DFT results

When Pd2PoTe (P-6m2) is calculated with DFT-PBEsol, the volume is 21.9 Å³/atom.

When Li3Hf3Ta2Co5Ge5 (C2) is calculated with DFT-HSE06, the calculated least direct gap is 1.95 eV.

When CuTcO4 (I-4) is calculated with r2SCAN+U, the density is 3.07 g/cm³ and the energy above competing phases is 34 meV/atom.

We ran DFT-HSE06 on ZnAlGeN3 (C2221) (temperature: 300) and found that its lattice thermal conductivity along c at 300 K by the Boltzmann equation in HSE06 is 66.62 W/(m K).

When TiTaO4 (Pmn21) is calculated with DFT-r2SCAN, the formation energy is -3.11 eV/atom.

When Ti4ON4 (I4/m) is calculated with r2SCAN, for the best-conducting or the mean polarisation (remark: above a zero of ε1 at 2.09 eV that is too damped to count), the energy of the lowest plasmon for the best-conducting or the mean polarisation is 12.98 eV.

We ran revTPSS on Mo2CuGa2Al3 (P-4m2) and found that its density is 6.94 g/cm³ and its states at Fermi level is 0.11 per eV per atom.

We ran DFT-HSE06 on pentavanadium octasulfide (V5S8) (C2/m) and found that its calculated band gap is 0.98 eV.